{"compound": "clean GaN(10-10) surface", "system": "Cl atom (in Cl2HSi; bonded to Si) of reacted SiHCl3 (split into Cl2HSi (on Ga and N) and Cl (on Ga)), adsorbate coverage of 1.01 per nm²", "method": "PBEsol ΔSCF on r2SCAN+rVV10 geometries", "remark": "its lab check passed, but had no case like this; other products may be lower", "Cl 2p3/2 core ionization energy (relative to the vacuum level of the surface with no adsorbate, calibrated using one experimental peak) [eV]": 204.86}
{"compound": "Si(110) with a full monolayer of H, one bound to each top Si atom", "system": "Cl atom (bonded to Si of the surface) of reacted ClF3 (split into Cl (on Si) and 3 × F (on Si)), adsorbate coverage of 0.80 per nm²", "method": "PBEsol ΔSCF on r2SCAN+rVV10 geometries", "remark": "other products may be lower", "Cl 2p3/2 core ionization energy (relative to the vacuum level of the surface with no adsorbate, calibrated using one experimental peak) [eV]": 203.68}
{"compound": "aminated m-HfO2(001) with 3.8 bridging NH2/nm² and 3.8 bridging OH/nm²", "system": "Cl atom (in ClMoO2; bonded to Mo) of the adsorbed product of the step N-H* + MoO2Cl2 → N-MoO2Cl* + HCl, adsorbate coverage of 0.95 per nm²", "method": "HSE06 ΔSCF on r2SCAN+rVV10 geometries", "remark": "its lab check passed, but had no case like this; the surface is metastable, as it has a lower form; the product may have lower forms", "Cl 2p3/2 core ionization energy (relative to the vacuum level of the surface with no adsorbate, calibrated using one experimental peak) [eV]": 203.24}
{"compound": "OH-terminated m-ZrO2(001) (7.5 bridging OH nm⁻²)", "system": "Cl atom (in AlCl2; bonded to Al) of the adsorbed product of the step O-H* + AlCl3 → O-AlCl2* + HCl, adsorbate coverage of 0.93 per nm²", "method": "r2SCAN ΔSCF on r2SCAN+rVV10 geometries", "remark": "its lab check passed, but had no case like this; the product may have lower forms", "Cl 2p3/2 core ionization energy (relative to the vacuum level of the surface with no adsorbate, calibrated using one experimental peak) [eV]": 203.39}
{"compound": "hydroxylated (0001) surface of wurtzite ZnO with 5.6 bridging OH groups per nm²", "system": "Cl atom (bonded to Si, and to Zn of the surface) of intact adsorbed SiH2Cl2, adsorbate coverage of 0.92 per nm²", "method": "HSE06 ΔSCF on r2SCAN+rVV10 geometries", "remark": "its lab check passed, but had no case like this; the slab has an unscreened polarization field; the slab's own field lowers the top's lines by roughly 0.2 eV against the substrate's; at best metastable, as a reacted form is lower; a bond of the surface opens", "Cl 2p3/2 core ionization energy (relative to the vacuum level of the surface with no adsorbate, calibrated using one experimental peak) [eV]": 203.09}
{"compound": "(101) surface of α-cristobalite SiO2 with OCH3 at a coverage of 4.9 nm⁻²", "system": "Cl atom (in BCl2; bonded to B; one of 2 alike) of reacted BCl3 (split into BCl2 (on O) and CH3Cl (with CH3 from the slab, with no bond to the surface)), adsorbate coverage of 0.61 per nm²", "method": "PBEsol ΔSCF on r2SCAN+rVV10 geometries", "remark": "its lab check passed, but had no case like this; other products may be lower", "Cl 2p3/2 core ionization energy (relative to the vacuum level of the surface with no adsorbate, calibrated using one experimental peak) [eV]": 204.77}
{"compound": "clean Al(111)", "system": "Cl atom (bonded to Ta, and to Al of the surface; Cl-Ta 2.46 Å, Cl-surface Al 2.59 Å) of intact adsorbed TaCl5, adsorbate coverage of 0.91 per nm²", "method": "RPBE ΔSCF on r2SCAN+rVV10 geometries", "remark": "its lab check passed, but had no case like this", "Cl 2p3/2 core-level binding energy relative to EF (calibrated against one experimental peak) [eV]": 198.43}
{"compound": "clean, distorted cubic TaN(100) surface", "system": "Cl atom (bonded to Zr, and to Ta of the surface; one of 4 alike) of intact adsorbed ZrCl4, adsorbate coverage of 0.65 per nm²", "method": "r2SCAN ΔSCF on r2SCAN+rVV10 geometries", "remark": "its lab check passed, but had no case like this; the thin slab distorts; the surface is metastable, as it has a lower form; the slab is probably too thin, so it may be 0.4 eV off", "Cl 2p3/2 core-level binding energy relative to EF (calibrated against one experimental peak) [eV]": 199.67}
{"compound": "AlN(10-10) surface with every topmost Al capped by one NH2 and every topmost N by one H", "system": "Cl atom (bonded to Mo; Cl-Mo 2.31 Å) of intact adsorbed MoO2Cl2, adsorbate coverage of 1.08 per nm²", "method": "r2SCAN ΔSCF on r2SCAN+rVV10 geometries", "remark": "its lab check passed, but had no case like this", "Cl 2p3/2 core ionization energy (relative to the vacuum level of the surface with no adsorbate, calibrated using one experimental peak) [eV]": 202.67}
{"compound": "dimerized (100) surface of Si0.5Ge0.5 with (2×1) periodicity and one chlorine atom adsorbed on each dimer atom", "system": "surface Cl atom (bonded to Ge, and to Al of the adsorbate; 0.1 Å above the adsorbate-free surface's top heavy atom) beside reacted AlMe2Cl (split into CH3AlCl2 (with Cl from the slab, on Cl) and CH3 (on Si)), adsorbate coverage of 0.82 per nm²", "method": "r2SCAN ΔSCF on r2SCAN+rVV10 geometries", "remark": "its lab check passed, but had no case like this; one random arrangement of the alloy; other products may be lower", "Cl 2p3/2 core ionization energy (relative to the vacuum level of the surface with no adsorbate, calibrated using one experimental peak) [eV]": 205.07}
{"compound": "p(2×2)-O/Ir(111) (0.25 ML, fcc hollow)", "system": "Cl atom (bonded to Ga; one of 2 alike) of intact adsorbed GaCl3, adsorbate coverage of 0.98 per nm²", "method": "RPBE ΔSCF on r2SCAN+rVV10 geometries", "remark": "its lab check passed, but had no case like this; at best metastable, as a reacted form is lower", "Cl 2p3/2 core-level binding energy relative to EF (calibrated against one experimental peak) [eV]": 198.52}
{"compound": "bare Ta(110)", "system": "Cl atom (bonded to 3 Ta of the surface; one of 2 alike) of the adsorbed product of the step SiH2Cl* → SiH2* + Cl* (earlier: SiH2Cl2 dissociates at its bond to Cl), coverage 0.81 per nm²", "method": "r2SCAN ΔSCF on r2SCAN+rVV10 geometries", "remark": "its lab check passed, but had no case like this; the product may have lower forms", "Cl 2p3/2 core-level binding energy relative to EF (calibrated against one experimental peak) [eV]": 199.72}